Calculated properties

## wurtzite GaN, Bi_Ga, charge +2, no free-carrier scattering, 1e20 defects/cm³
HSE06 (partly with r2SCAN force constants) + T-matrix and Boltzmann transport results
remark: the same calculation in r2SCAN missed its lab check on dopants that give free carriers; the defect's scattering is probably a little low; from a small supercell, whose images affect the defect strongly
lattice thermal conductivity perpendicular to the c axis at room temperature: 94.2 W/(m·K)
κL ∥ c at room temperature: 89.6 W/(m·K)

## adsorbate-free GaP(001)-2×4 with mixed dimers, reaction H2S(g) → SH* + H* (dissociative adsorption; SH goes to the Ga atom and H to the P atom) at the two atoms of one dimer (bare Ga and bare P), 2.36 nm² cell
r2SCAN+rVV10 results
remark: its k-points omit Γ, so the gap may be too wide
vacuum-aligned highest occupied eigenvalue of the initial slab: -4.89 eV
E_LUMO − E_vac of the slab before reaction: -3.41 eV

## clean (110) surface of molybdenum, band of the scissor of CH2 bonded to C and Ru (mixed with the C-C stretch of CH2 bonded to C and Ru; 2 modes per cell) at the reacting site after the step Ru(dmbd)(CO)3 → Ru(dmbd)(CO)2* + CO* (dmbd = 2,3-dimethylbutadiene), 1.1 nm² cell
rev-vdW-DF2 results
remark: such values missed their lab check in r2SCAN+rVV10; the product may have lower forms
mean harmonic wavenumber weighted by IR intensity: 1458 cm^-1

## the gas-phase silylation CrO2Cl2 + Si2Cl6 → CrO2(SiCl3)Cl + SiCl4
ωB97M-V//ωB97X-D3(BJ) results
remark: not checked against measurements; a species has a lower, rearranged form
enthalpy of reaction at 298 K: -63.8 kJ/mol
reaction free energy ΔG at 100 °C and 1 bar: -66.0 kJ/mol
reaction free energy ΔG at 200 °C and 1 bar: -66.7 kJ/mol
reaction free energy ΔG at 300 °C and 1 bar: -67.4 kJ/mol
reaction free energy ΔG at 400 °C and 1 bar: -68.0 kJ/mol

## a 3-atom Zn cluster on Rh(111), unreacted with the surface
r2SCAN+rVV10 results
remark: this method missed its lab check; the slab's magnetism may be an artefact
E(heaped or upright) − E(flat-lying): 1.49 eV

## gaseous BrF, name: bromine monofluoride
binary-encounter-Bethe (BEB) theory on G0W0 levels//ωB97X-D3(BJ) results
remark: not checked against measurements
position of the maximum in the electron ionisation cross-section: 82 eV

## tetragonal MoSi2 [I4/mmm], vanadium interstitial
PBEsol on r2SCAN geometries results
remark: not checked against measurements; may not be converged with the cell's size
solution energy of V relative to bulk V: 5.99 eV

## gaseous SeMe(tBu), name: (tert-butyl)(methyl)selenium
r2SCAN-D4//ωB97X-D3(BJ) results
remark: not checked against measurements; the ion is at best metastable
adiabatic electron affinity (AEA) with the anion as a loose complex of fragments: -0.27 eV
anion vertical detachment energy (anion consists of loosely bound fragments): 1.80 eV

## Ru(CO)2 adsorbed on Ru(0001) already carrying 11.8 O adatoms per square nanometre, 1.02 nm² cell
r2SCAN+rVV10//rev-vdW-DF2 results
remark: the same calculation in rev-vdW-DF2 missed its lab check on clean surfaces; a ligand is bound by another atom than usual
ΔE_ads relative to the clean surface (positive = weaker adsorption): 1.42 eV

## amorphous Al2O3 between TaN(001) electrodes with 4.8 more O per nm², O atom (bonded to 1 Ta at 1.86 Å and 1 Al at 1.91 Å with an angle of 109°; bonded to the added Ta; 4.1 Å into the amorphous Al2O3 from the electrode's outer plane) at Ta on Al's site (2.4 Å into the amorphous Al2O3 from the electrode's outer plane) in a stack
PBEsol ΔSCF on r2SCAN geometries results
remark: atoms' shifts narrowly missed their lab check; one small model of the interface; the stack has a lower, rebuilt form; the shift's zero is unsure by a few tenths of an eV
EB(O 1s) − ⟨EB⟩(O 1s in defect-free amorphous Al2O3, 3–5.5 Å from the metal): -0.98 eV
O 1s core-level shift in the initial-state approximation, referenced to the average over sites 3–5.5 Å from the metal in defect-free a-Al2O3: 0.24 eV
final-state relaxation contribution to the O 1s BE shift relative to the average for atoms 3 to 5.5 Å from the metal in pristine amorphous Al2O3: -1.22 eV

## polar orthorhombic (Pca21) HfO2 with Gd on 12.5% of the cation sites and compensating vacancies on 3.12% of the O sites, clamped to the polar phase's (111) plane at +2% biaxial strain, in its own lowest orientation, one quasi-random Hf28Gd4O62 cell
HSE06 on r2SCAN+rVV10 geometries results
remark: not checked against measurements
energy relative to the polar o-phase (Pca2_1) film: 0.0 meV per formula unit

## a-In-Ga-O (cation ratio In:Ga = 1:5), O atom (bonded to 4 Ga; 3.62 Å from the defect) at interstitial H (charge +1; as a hydroxyl; nearest metals Ga at 2.3 Å, Ga at 2.5 Å, Ga at 2.6 Å, Ga at 2.7 Å and Ga at 2.9 Å)
r²SCAN results
remark: such values missed their lab check; a learned potential made the glass
¹⁷O QCC (C_Q): -2.62 MHz
EFG asymmetry parameter η: 0.38

## cubic InP [F-43m], interstitial nickel at the 90° Shockley partial with an indium core, Burgers vector 1/6⟨112⟩, line along ⟨110⟩, glide plane (111), core structure: glide set, with the double-period reconstruction, one defect per 16.7 Å of line
r²SCAN results
distance between Ni and its closest neighboring atom at the core, charge +1: 2.22 Å
Löwdin atomic charge of Ni at the dislocation core (defect charge state +1): 0.58 e
Hirshfeld moment on the Ni atom at the dislocation core (q = +1): 0.50 μB
separation between the most favourable binding site and the centre of the dislocation core in charge state +1: 1.9 Å
excess Voronoi volume, in the undecorated dislocation core, of the lowest-energy site for defect charge +1: 2.1 %

## α-Al2O3 [R-3c], F on O's site next to interstitial H, net spin 0 μB at charge +2 and 1 μB at charge +1, in a metastable form at charge +2
HISS results
remark: one charge is never the lowest (negative U); the pair isn't bound at some charges; other motions may carry the capture; one vibration describes it poorly; from an extrapolated curve; such barriers missed their lab check, and real ones can be far lower
Marcus barrier for hole capture in charge state +1: 0.15 eV

## capacitor stack at 0 V (film: wurtzite Ga0.67Sc0.33N (0001), both electrodes: Hf (0001)), 8 cation planes thick, ordered alloy with zigzag chains of the rarer cation, hcp Hf strained to fit the film, single domain, at the interface that the polarization points toward
r2SCAN+rVV10 results
remark: not checked against measurements; an interface reacted; the film reconstructed here
vertical distance between the outermost film cations and the electrode's surface plane: 2.27 Å
buckling of the first electrode layer: 0.59 Å
area-normalized Bader charge of the adjacent half-electrode: 21.57 e/nm²
mean QTAIM charge of the outermost N atoms in the film: -1.76 e
maximum vertical offset Δz of the film's N from its outermost cations (positive toward the electrode): 3.15 Å

## single Nb adatom at a densely packed step edge of Ni(100)
transition-state theory on r2SCAN+rVV10 with RPBE's prefactor results
remark: this method missed its lab check on barriers; the adatom is metastable, as it's lower once it enters or rearranges the surface
intralayer hop rate per path on the terrace, 25 °C: 0.0053 s⁻¹
intralayer hop rate per path on the terrace, 100 °C: 4.9 s⁻¹
intralayer hop rate per path on the terrace, 250 °C: 12000 s⁻¹
intralayer hop rate per path on the terrace, 400 °C: 870000 s⁻¹